1. w-aluminum nitride, P_{N} center, charge state +1, 1 unpaired electron, free-carrier scattering neglected, directionally averaged: r2SCAN + T-matrix and Boltzmann transport (remark: this method missed its lab check on dopants that give free carriers; the defect's scattering is probably a little low; leaves out scattering by the defect's spin or reorientation) critical defect concentration for a 10% drop in κ_L at room temperature 2e+18 cm^-3, critical defect concentration for a 50% drop in κ_L at room temperature 3.5e+19 cm^-3
2. NMe3 adsorbed on bare RuO2(110), non-dissociative adsorption, θ = 0.85 nm⁻²: vdW-DF2 shortest bond length between an N atom of the adsorbate and an Ru atom of the surface 2.41 Å
3. BHF/Rh(211): r2SCAN+rVV10//rev-vdW-DF2 (remark: the same calculation in rev-vdW-DF2 missed its lab check; some starts fell apart, so it may be short-lived; the slab's lower magnetic state isn't used) reaction energy to form it from the gases BH₃, HF and H₂ -2.58 eV
4. [Mo(OH)₃(H₂O)₃]⁺(aq), triplet state, octahedral geometry: ωB97M-V/SMD//B3LYP-D4 with 12 explicit outer waters average combined charge of the outer solvating waters in the intrinsic atomic orbital scheme 0.32 e
5. dissociative electron attachment to gas-phase GeCl₂Br₂ yielding GeCl₂Br⁻ + Br: r2SCAN-D4//ωB97X-D3(BJ) (remark: not checked against measurements) thermodynamic energy threshold E_thr at 0 K -0.64 eV
6. cubic yttrium oxide, Ge_{Y} center, substitutional site 8a, coordination number 6 with O ligands, mean bond length at the site 2.28 Å: r2SCAN with HSE06 band edges (remark: such peaks were too low in GaN; this method missed its lab check on levels) vertical emission energy for radiative hole capture by the -1 state 1.85 eV
7. clean (001)-oriented C54 TiSi₂ surface, O atom (bonded to C, and to Si and Ti of the surface) of intact adsorbed EtCOOH, surface concentration Γ = 0.64 nm⁻²: RPBE ΔSCF on r2SCAN+rVV10 geometries (remark: not checked against measurements; the thin slab distorts; the surface is metastable, as it has a lower form; a bond of the surface opens) core-level O 1s binding-energy shift (relative to O bonded to C in gaseous EtCOOH, after adding the adsorbate-free surface's work function) -2.28 eV
8. bond scission of adsorbed CH₃NH that gives CH₃N* and H* on cobalt (0001): harmonic transition-state theory on RPBE//rev-vdW-DF2 log10 of the forward rate coefficient in s⁻¹ at 200 °C 8.3, log10 of the forward rate coefficient in s⁻¹ at 300 °C 9.1, log10 of the forward rate coefficient in s⁻¹ at 400 °C 9.8, log10 of the reverse rate constant in s⁻¹ at 300 °C, per site at unit coverages 3.8
9. a-TiO₂ slab with 4.1 surface OH per nm², MoCl5 adsorbed on a full inhibitor layer of trimethoxy(propyl)silane (bound by Si(nPr)(OMe)3 + H* → SiC5H13O2* + CH4O; 2.0 per nm²), less one molecule per cell,, 1.46 nm² surface unit cell: transition-state theory on rev-vdW-DF2//r2SCAN+rVV10 (remark: not checked against measurements; one patch of a glass that a learned potential made; with estimated vibrations) Arrhenius E_des for intact molecular desorption at 400 °C 1.31 eV, log10 k_des (k_des in s⁻¹) for desorption of the intact molecule at 250 °C 5.1, log10 k_des (k_des in s⁻¹) for desorption of the intact molecule at 400 °C 8.0, log10 k_des (k_des in s⁻¹) for desorption of the intact molecule at 550 °C 9.7
10. RuAl₂ (space group I4/mmm, #139), DFT-r2SCAN optimised crystal structure: PBEsol + Boltzmann transport with a constant mean free path (remark: not checked against measurements; its Fermi surface is small, so slight doping could change this greatly; it has a gap, or nearly one, in some functional, so may be no metal) transverse orbital magnetoresistance ratio averaged over three axes for field times mean free path of 100 T nm 2.5 %, transverse orbital magnetoresistance ratio averaged over three axes for field times mean free path of 1000 T nm 180 %, ordinary (orbital) longitudinal magnetoresistance averaged over three axes at a field–mean-free-path product of 100 T nm 0.12 %, ordinary (orbital) longitudinal magnetoresistance averaged over three axes at a field–mean-free-path product of 1000 T nm 2.9 %
11. wurtzite Al₀.₇₅Sc₀.₂₅N alloyed with Ga at 8.33% of the cation sites, (0001) film, +2% biaxial strain, one Al₃₂Sc₁₂Ga₄N₄₈ SQS: r2SCAN+rVV10 effective number of nearest neighbors of Al 4.0, average bond length of Al 1.917 Å, effective number of nearest neighbors of Ga 4.0, average bond length of Ga 1.970 Å, effective number of nearest neighbors of Sc 4.0, average bond length of Sc 2.094 Å
12. gaseous MoEt⁻, quintet, anion of: ethylmolybdenum: PBE0-D3(BJ)//ωB97X-D3(BJ) electronic energy at spin multiplicity 7 referenced to multiplicity 5 0.18 eV